First-principles data

| Crystal | Space group | Method | Remark | Mixing enthalpy with respect to R-3m Y$_{2}$Ga$_{2}$Se and R-3m Y$_{2}$In$_{2}$Se [meV/atom] |
|---|---|---|---|---|
| monoclinic Y$_{2}$InGaSe | Cm | r2SCAN meta-GGA | doubtful: two programs disagree under PBEsol | 12.79 |